First-principles data

ωB97M-V//ωB97X-D3(BJ) gives the gas-phase dissociative electron attachment e⁻ + CuEt → Cu + C2H5⁻ (remark: not checked against measurements) a thermochemical threshold energy at 0 K of 2.44 eV.
LAK on r²SCAN geometries predicts that SiC (polytype 4H, P63mc) with 7.6×10²⁰ cm⁻³ of Al impurities at 1.56% occupancy of the Si sublattice (charge-neutral periodic doping, hexagonal site bonded to 4 carbon atoms, cell fixed to the undoped r2SCAN lattice, dopant site symmetry 3m, no spin-orbit interaction) (remark: not checked against measurements; another form is close in energy, and other methods may prefer it) has a shift of the valence band edge on doping (aligned at the host's cores) of 0.070 eV, a spectral weight kept by the valence band edge of 91 %, a share of the valence band edge on Al of 1.6 %, a shift of the conduction band edge on doping (aligned at the host's cores) of 0.040 eV, a spectral weight kept by the conduction band edge of 99 % and a share of the conduction band edge on Al of 0.5 %.
LAK on r²SCAN geometries gives an O atom (bonded to 2 Ga and 1 Zn; 3.90 Å from the defect) at an O vacancy (charge +2; the missing O was bonded to 3 Ga and 1 Zn; nearest metals Ga at 2.1 Å, Ga at 2.3 Å, Ga at 2.8 Å, Zn at 2.9 Å and Ga at 3.1 Å) in amorphous Ga-Zn oxide (Ga:Zn = 5:1) (remark: such values missed their lab check; a learned potential made the glass; includes a lasting rearrangement of the glass) a quadrupole coupling C_Q of ¹⁷O of 4.61 MHz.
r²SCAN molecular dynamics gives one impact of a neutral 25 eV Cl atom on p(2×2) asymmetric-dimer model of clean Si(100) (incidence: normal, aim offset: 0.1 Å from the highest Si, impact parameters: 0.10 Å (Si, top) and 1.82 Å (Si, 1.4 Å below top), slab: 0 K, depth origin: highest host atom (negative = above)) (remark: one trajectory, not a mean) a distance from the projectile to its nearest atom (at 64.4 fs) of 2.87 Å, a distance from the projectile to its nearest atom (at 93.5 fs) of 2.28 Å, a distance from the projectile to its nearest atom (at 169.3 fs) of 2.26 Å, a distance from the projectile to its nearest atom (at 253.2 fs) of 2.08 Å, a distance from the projectile to its nearest atom (at 295.9 fs) of 2.18 Å and a distance from the projectile to its nearest atom (at 379.3 fs) of 2.11 Å.
LDA predicts that polar Pca2₁ HfO₂ containing Gd on 12.5% of cation sites together with compensating O-site vacancies on 3.12% of O sites (stress-free cell, one SQS of composition Hf₂₈Gd₄O₆₂, uniform +P to -P reversal, polar ↔ spacer layers) (remark: not checked against measurements) has a switching barrier of 48.4 meV per formula unit, an energy of the reversed state relative to the start, with the dopants left in place of 47.0 meV per formula unit and a spontaneous polarization (half the charge switched along c) of 43.1 μC/cm².
B2GP-PLYP-D3(BJ)//ωB97X-D3(BJ) predicts that electron-impact dissociative attachment of SiHCl₂ gas forming SiCl₂ and H⁻ (remark: not checked against measurements) has a thermochemical threshold energy at 0 K of 1.48 eV.
PBE0-D3(BJ)//ωB97X-D3(BJ) predicts that the reaction SiOF(g) + e⁻ → SiF⁺(g) + O⁻(g) + e⁻ (remark: not checked against measurements) has a thermochemical threshold energy at 0 K of 11.70 eV.
transition-state theory on r²SCAN+rVV10 gives the reaction HfI4 → HfI4* (between the inhibitors) at a full inhibitor layer of acetylacetone (enol) (bound by Hacac → C5H7O2* + ½ H2; 2.7 per nm²) on bare Cu(111) (1.48 nm² cell, gas at 10 Pa) (remark: not checked against measurements; from a constrained structure, not a true saddle; the inhibitors move aside, over an unknown barrier; the top may be a constrained point on the way into the layer; with estimated vibrations) a log10 of the prefactor of the reaction from the adsorbed state in s⁻¹ (250 °C) of 12.1 and a log10 of the rate constant of the reaction from the adsorbed state in s⁻¹ (250 °C) of 10.0.
rev-vdW-DF2 gives subsurface interstitial O under the Ru(10-10) surface (1.4 O atoms/nm², most stable site up to 2.15 Å deep) (remark: this method missed its lab check on pure metals) an absorption energy (O taken from gaseous H2O minus H2, negative if exothermic) of 3.20 eV and an energy relative to O on the surface of 3.68 eV.
r²SCAN+rVV10 gives an M-phase (P21/c) HfO₂ (1̄11) film with 2 layers of metal ions and vacuum on both sides (surface loading of 4 H₂O for every 44 Å² of each face) (remark: this method missed its lab check) a surface energy (mean of both faces, relative to the crystal and free H2O at 0 K) of -0.40 J/m2 and an energy change from the bare film (per H2O taken up, negative if favorable) of -1.263 eV.
DD-r²SCAN + one-dimensional multiphonon theory with HSE06 coupling gives a missing O atom (VO) in sinoite (disilicon dinitride oxide) (total magnetic moment 0 μB for q = 0 and 1 μB for q = -1) (remark: from an extrapolated curve; such values missed their lab check badly, and real capture can be far faster) a direct multiphonon capture cross-section at 300 K (electron capture at charge 0) of 3.4e-16 cm².
ωB97M-V//PBE0-D3(BJ) gives the gas-phase reaction BH2Br → BBr + H2 (remark: this method missed its lab check on main-group barriers) an activation enthalpy at 298 K (one step) of 375.4 kJ/mol.
r²SCAN predicts that Ge-alloyed polar Pca2₁ ZrO₂ with Ge on 6.25% of cation sites ((111) layer, -1% biaxial strain, one quasi-random Zr₃₀Ge₂O₆₄ structure, lowest polarization-inversion path found with no constraint on the path, 32 formula units) (remark: not checked against measurements; the path passes a structure below both polar states) has a switching barrier of 1.4 meV per formula unit.
rev-vdW-DF2 predicts that the CHCC(O)CHCCC* fragmentation step giving CHCC(O)CHC* + C2* on an Ir(211) slab (remark: this method missed its lab check) has an activation barrier from the adsorbed reactant of 1.14 eV.
r²SCAN on r²SCAN+rVV10 geometries predicts that the 180° domain wall on (11-20) in wurtzite Zn0.833Mg0.167O (the armchair inversion boundary, one random arrangement of 240 sites) (remark: not checked against measurements) has a wall energy of 186 mJ/m² and a mean barrier for the wall to move one step, held flat of 125 mJ/m².
optB88-vdW//rev-vdW-DF2 predicts that the reaction Nb(CH2)* → Nb* + CH2* on Si-terminated NbSi2(10-12) (remark: this method puts whole depositions too far uphill; the surface itself rearranges) has a reaction energy (each species adsorbed separately) of 0.01 eV.